Simulation summary

Calculations on CoAs2 (Pnnm) with DFT-r2SCAN yield an interband ε2 (3 eV) of 27 and an interband ε2 (5 eV) of 12.
With DFT-r2SCAN, we obtain for AlGa3Cu4Y2 (P-4m2) an interband ε2 (3 eV) of 10 and an interband ε2 (5 eV) of 8.6.
With DFT-r2SCAN, we obtain for RhZn3 (I4/mmm) an interband ε2 (3 eV) of 11 and an interband ε2 (5 eV) of 8.6.
Calculations on Ac4AlTe3 (Pm-3m) with r2SCAN+rVV10 yield an interband ε2 (3 eV) of 4.7 and an interband ε2 (5 eV) of 7.0.
Calculations on NiIrZnIn (F-43m) with DFT-r2SCAN yield an interband ε2 (3 eV) of 8.8 and an interband ε2 (5 eV) of 10.
Calculations on Sn3Pt2NiSc3 (P-62m) with DFT-r2SCAN yield an interband ε2 (0.5 eV) of 4.5, an interband ε2 (0.75 eV) of 21, an interband ε2 (1 eV) of 29, an interband ε2 (1.25 eV) of 27, an interband ε2 (1.5 eV) of 27 and an interband ε2 (2 eV) of 21.
Calculations on Pd5MgSrP2 (P4/mmm) with DFT-r2SCAN yield an interband ε2 (0.5 eV) of 47, an interband ε2 (0.75 eV) of 49, an interband ε2 (1 eV) of 38, an interband ε2 (1.25 eV) of 35, an interband ε2 (1.5 eV) of 31 and an interband ε2 (2 eV) of 19.
Calculations on LaY3S4 (Cmmm) with DFT-r2SCAN yield an interband ε2 (0.5 eV) of 13, an interband ε2 (0.75 eV) of 4.5, an interband ε2 (1 eV) of 2.4, an interband ε2 (1.25 eV) of 1.9, an interband ε2 (1.5 eV) of 1.5 and an interband ε2 (2 eV) of 1.8.
Calculations on Al3CuSc2YGe2 (Amm2) with DFT-r2SCAN yield an interband ε2 (0.5 eV) of 30, an interband ε2 (0.75 eV) of 19, an interband ε2 (1 eV) of 20, an interband ε2 (1.25 eV) of 31, an interband ε2 (1.5 eV) of 31 and an interband ε2 (2 eV) of 24.
Calculations on AgNi5Sc6 (Cmmm) with DFT-r2SCAN yield an interband ε2 (3 eV) of 11 and an interband ε2 (5 eV) of 8.9.
With DFT-r2SCAN, we obtain for Li2BaCd2Ge2 (R-3m) an interband ε2 (3 eV) of 12 and an interband ε2 (5 eV) of 6.5.
Calculations on Ni3Al (P63/mmc) with DFT-r2SCAN yield an interband ε2 (3 eV) of 9.8 and an interband ε2 (5 eV) of 8.1.
With DFT-r2SCAN, we obtain for RhSc2 (Fd-3m) an interband ε2 (0.5 eV) of 66, an interband ε2 (0.75 eV) of 53, an interband ε2 (1 eV) of 52, an interband ε2 (1.25 eV) of 29, an interband ε2 (1.5 eV) of 25 and an interband ε2 (2 eV) of 23.
Calculations on LaZrSe3 (Cmcm) with r2SCAN+rVV10 yield an interband ε2 (3 eV) of 9.8 and an interband ε2 (5 eV) of 8.8.
With DFT-r2SCAN, we obtain for CuPd6Sc5 (Immm) an interband ε2 (3 eV) of 7.6 and an interband ε2 (5 eV) of 14.
With DFT-r2SCAN, we obtain for Zr (R-3m) an interband ε2 (0.5 eV) of 66, an interband ε2 (0.75 eV) of 67, an interband ε2 (1 eV) of 53, an interband ε2 (1.25 eV) of 35, an interband ε2 (1.5 eV) of 27 and an interband ε2 (2 eV) of 24.
Calculations on Ga2Pd5Y (I4/mmm) with DFT-r2SCAN yield an interband ε2 (0.5 eV) of 27, an interband ε2 (0.75 eV) of 37, an interband ε2 (1 eV) of 25, an interband ε2 (1.25 eV) of 24, an interband ε2 (1.5 eV) of 28 and an interband ε2 (2 eV) of 18.
Calculations on GaTi3H (Pm-3m) with DFT-r2SCAN yield an interband ε2 (0.5 eV) of 83, an interband ε2 (0.75 eV) of 62, an interband ε2 (1 eV) of 48, an interband ε2 (1.25 eV) of 38, an interband ε2 (1.5 eV) of 26 and an interband ε2 (2 eV) of 17.
With DFT-r2SCAN, we obtain for L12 Pd3V an interband ε2 (3 eV) of 21 and an interband ε2 (5 eV) of 5.4.
Calculations on Rh3SiB (P21/m) with DFT-r2SCAN yield an interband ε2 (0.5 eV) of 87, an interband ε2 (0.75 eV) of 58, an interband ε2 (1 eV) of 40, an interband ε2 (1.25 eV) of 29, an interband ε2 (1.5 eV) of 21 and an interband ε2 (2 eV) of 17.
Calculations on Fe3Ti5 (P4/mmm) with DFT-r2SCAN yield an interband ε2 (3 eV) of 26 and an interband ε2 (5 eV) of 11.
With DFT-r2SCAN, we obtain for SnAg3Mg2 (P2/m) an interband ε2 (0.5 eV) of 123, an interband ε2 (0.75 eV) of 72, an interband ε2 (1 eV) of 46, an interband ε2 (1.25 eV) of 38, an interband ε2 (1.5 eV) of 38 and an interband ε2 (2 eV) of 26.
With DFT-r2SCAN, we obtain for GaPd6Mg (Cmmm) an interband ε2 (3 eV) of 11 and an interband ε2 (5 eV) of 5.8.
With DFT-r2SCAN, we obtain for AlAuSr (P2_13) an interband ε2 (3 eV) of 6.4 and an interband ε2 (5 eV) of 3.2.